Calculated properties

compound & space group & case & theory & direction-averaged lattice contribution to the thermal conductivity at 300 K from Boltzmann transport theory at the r2SCAN level [W/m-K] & κ$_{lat}$ along the lowest-conductivity axis (T = 300 K, BTE, r²SCAN) [W/m-K] & κ$_L$,max/κ$_L$,min at 300 K (r2SCAN, BTE) & ⟨Γ/ω⟩ (phonon BTE, r2SCAN, 300 K) [%] & relative coherence contribution to the lattice thermal conductivity at 300 K (BTE, r2SCAN) [%] \\
\hline
PdZnO$_2$ & P4$_2$/mmc & temperature: 300 & Boltzmann equation in r²SCAN & 33.98 & 18.02 & 2.33 & 0.59 & 0.64 \\